Computed values

With MS-PBEl, we obtain for orthorhombic BaCaPb4 (space group Pnma) (remark: doubtful: it includes the strain energy of another functional's geometry) an energy of mixing from BaPb2 and CaPb2 in the Pnma structure of 21.59 meV/atom.